1. thermal atomic layer deposition of CoSi2 from sequential pulses of Co(Me-amd)2, SiHCl3 and H2 on the Si-terminated CoSi2(111) surface, doses: 10 Pa for 2 s then 100 Pa for 10 s then 100 Pa for 10 s, with 5 s purges, Me-amd: N,N'-dimethylacetamidinate: a mean-field microkinetic model on RPBE//rev-vdW-DF2 (worse than guessing on published processes) (remark: this model missed its lab check; growth from the precursor alone may be false; the precursor already loosens a ligand as it lands; the model has no sink for the precursor's carbon, so any that stays limits growth; saturation is unsure, as dense layers rebuild the surface; no growth of CoSi2, with solid C favoured; that may be false, as this functional puts deposition too far uphill; not yet steady) net Co loading per cycle at T = 100 °C 0.0092 atoms/nm², net Si loading per cycle at T = 100 °C 0.00 atoms/nm², net Co loading per cycle at T = 200 °C 0.11 atoms/nm², net Si loading per cycle at T = 200 °C 0.00 atoms/nm²
2. thermal ALD of CoSi on Co/Si-terminated CoSi(100) from Co(acac)3, then SiH3N(CH3)2, doses: 10 Pa for 2 s then 100 Pa for 10 s, with 5 s purges, acac: acetylacetonate: a mean-field microkinetic model on optB88-vdW//rev-vdW-DF2 (worse than guessing on published processes) (remark: this model missed its lab check; the model has no sink for the precursor's carbon, so any that stays limits growth; no growth of CoSi, with solid SiO2 favoured; that may be false, as this functional puts deposition too far uphill) net Co loading per cycle at T = 200 °C 0.00 atoms/nm², net Si loading per cycle at T = 200 °C 0.00 atoms/nm², net Co loading per cycle at T = 300 °C 0.00 atoms/nm², net Si loading per cycle at T = 300 °C 0.00 atoms/nm²
3. thermal ALD of Co on Co(0001) from Co(CO)3(NO), then HCHO, doses: 10 Pa for 2 s then 100 Pa for 10 s, with 5 s purges: a mean-field microkinetic model on optB88-vdW//rev-vdW-DF2 (worse than guessing on published processes) (remark: this model missed its lab check; the model has no sink for the precursor's carbon, so any that stays limits growth; saturation is unsure, as dense layers rebuild the surface; unlimited, CVD-like growth from an endless supply of gas, with solid C favoured; the precursor alone deposits more if its residues can form a compound) net Co loading per cycle at T = 400 °C 1100 atoms/nm²